Simulation summary

When rutile (TiO2) (+0.5% biaxial strain in the (001) plane) is calculated with revPBE, the lowest optical phonon at the zone centre (negative if imaginary) is -148.1 cm⁻¹, the mean electronic relative permittivity is 7.781 and the long-wavelength refractive index (mean over directions) is 2.789. As measured, unstrained TiO2 (rutile, P42/mnm) has an electronic permittivity of 7.37 (weighted mean over directions) and a refractive index of 2.9 (larger of the two principal indices).